Calculated properties

Crystal	Space group	Case	Theory	Result
monoclinic Ga$_2$InS$_2$Se	Cm, #8	-	r2SCAN+D3(BJ)	hole effective mass (harmonic mean over directions) 0.695 m_0; highest zone-center phonon frequency of the computed cell 343.7 cm⁻¹
ZrTiW4Mo6	C2/m	on the lattice of ZrTiV4Mo6	PET-OMat-S (machine-learned potential)	frequency of the lowest Γ-point optical mode (negative values denote imaginary frequencies) 129.0 cm⁻¹